Calculated properties

CHCHO_ads on iridium (211)
functional: rev-vdW-DF2
Bader net charge Q_ads: -0.44 e
work function shift on adsorption at 1 adsorbate per 1.09 nm²: -0.47 eV
wavenumber of the stiffest harmonic adsorbate mode: 2995 cm-1

HfCl4 adsorbed on bare amorphous InGaZnO4, coverage 0.86 per nm², intact
functional: r²SCAN+rVV10
remark: one small patch, and a learned potential made the glass
d_min(Cl_ads-In_surf): 2.58 Å
d_min(Cl_ads-Ga_surf): 2.58 Å
d_min(Cl_ads-Zn_surf): 2.30 Å
d_min(Hf_ads-O_surf): 2.00 Å
largest change in hafnium-chlorine bond length on adsorption: 0.289 Å

(Ga, Ta)-codoped t-Hf0.5Zr0.5O2 (P42/nmc) with dopants on 3.12% and 3.12% of cation sites, respectively, zero stress, one Hf15Zr15GaTaO64 special quasirandom structure (SQS)
functional: r²SCAN+rVV10
remark: not checked against measurements
theoretical band gap Eg (counting any defect levels): 4.44 eV

reaction [Zr(OH)4(H2O)2] + HF ⇌ [ZrF(OH)3(H2O)2] + H2O in aqueous solution
functional: LC-ωPBE-D3(BJ)/SMD//B3LYP-D4 with no outer waters
remark: not checked against measurements, and ωB97M-V/SMD's mean absolute error on binding constants is 8.1 log units
logarithm of the equilibrium constant (log_10 K) at 25 °C: 12.2

the reaction MoH2Cp2* + H* → MoH2(Cp)* + CpH* on Mo/N-terminated β-Mo2N(001)
functional: r²SCAN+rVV10//rev-vdW-DF2
remark: this method puts whole depositions too far uphill
reaction energy with each species adsorbed separately: -0.56 eV

isolated slab with 2 metal-atom layers built from bulk ferroelectric Pca21 ZrO2 in the (001) orientation, polar axis along c, 1×2 cell, 1 O²⁻ moved from the negative to the positive face per 53 Å² cell, face polarity as cut
functional: PBEsol on r²SCAN+rVV10 geometries
remark: not checked against measurements; the film left that phase as it relaxed, and what it became depends on the search
surface excess energy per unit area relative to the parent crystal, averaged over both sides: 1.279 J m⁻²
energy above the bulk monoclinic (P21/c) polymorph: 1117.8 meV per cation
vacuum level difference between the polar faces (positive minus negative): 0.27 eV

AlN(0001) surface terminated by NH2 on three quarters of the top Al and by NH3 on the remaining quarter, reaction N-H* + HfCp(OMe)3 → N-Hf(OMe)3* + CpH (HfCp(OMe)3 = (cyclopentadienyl)trimethoxohafnium), A = 1.00 nm² per cell
functional: optB88-vdW//r²SCAN+rVV10
remark: not checked against measurements; the polar slab has an unscreened field
reaction energy from the separated reactants to the adsorbed products: -1.11 eV
reaction energy between isolated reactants and isolated products: -0.66 eV
reaction energy between isolated reactants and isolated products, surface annealed: -0.79 eV
energy of desorption of the volatile product: 0.45 eV

Al3La2Ge4 in Cmce, orthorhombic, geometry optimized at the r²SCAN level, axis convention a < c < b
functional: HSE06 + Boltzmann transport with a constant relaxation time
remark: the same calculation in r2SCAN missed its lab check on Hall coefficients for a constant mean free path; the mean Hall coefficient's sign depends on the scattering that is assumed; so anisotropic that a polycrystal's value can lie far from the mean
ordinary RH (B ∥ a, B → 0, 295 K): 2.48 ×10⁻¹⁰ m³/C
ordinary RH at 295 K (H ∥ b, low-field limit, negative if electron-like): 5.04 ×10⁻¹⁰ m³/C
295 K low-field ordinary Hall coefficient (B along c, electrons negative, holes positive): -0.656 ×10⁻¹⁰ m³/C
ordinary Hall coefficient R0 in the weak-field limit at 295 K, averaged over directions (negative for electron-like carriers): 2.29 ×10⁻¹⁰ m³/C